Computed values

crystal	space group	case	method	work of adhesion W_ad on Cu(111) (r2SCAN) [J m-2]	r2SCAN wetting ratio with Cu(111)
ScTi₁₄Re₅OsB₁₈	Amm2	partner: Cu(111)	r2SCAN meta-GGA	3.62	1.15